Simulation summary

| Formula | System | Theory | Remark | ⁶⁷Zn quadrupolar coupling constant C_Q [MHz] | ηQ |
|---|---|---|---|---|---|
| amorphous-phase InGaZnO₄ | Zn atom (bonded to 4 O; 2.76 Å from the defect) at interstitial H (charge -1; as H on metal; nearest metals In at 1.9 Å, In at 2.2 Å, Ga at 2.6 Å, Ga at 2.6 Å and Zn at 2.8 Å) | DFT-r2SCAN | such values missed their lab check; a learned potential made the glass; usually not the lowest form at this charge | 23.0 | 0.38 |